Computed values

According to LDA on r²SCAN+rVV10 geometries, an isolated slab with 6 metal-atom layers built from bulk P21/c ZrO2 in the (010) orientation (with 2 adsorbed HF per face in a 27 Å² surface unit cell) (remark: not checked against measurements) has an E_surf (mean of both faces, relative to the crystal and free HF at 0 K) of -1.09 J/m2, a ΔE vs. bulk m-phase (P21/c) and free HF at 0 K of -302.9 meV per cation and a ΔE per adsorbed HF with respect to the clean film (negative when adsorption is favored) of -2.230 eV.

According to LDA on r²SCAN+rVV10 geometries, a freestanding HfO2 membrane with (011) faces and 8 cation layers, derived from the antipolar orthorhombic Pbca polymorph (hkl relative to a 10.0 Å × 5.2 Å × 5.0 Å cell, unpassivated) (remark: not checked against measurements) has an E_surf (mean of both faces) of 2.07 J/m2, a ΔE_tot w.r.t. the bulk P21/c phase of 612.9 meV per cation, a relative energy of the parent bulk polymorph, referenced to bulk monoclinic P21/c of 28.9 meV per cation and a magnitude of the vacuum-level offset between the two faces of 0.00 eV.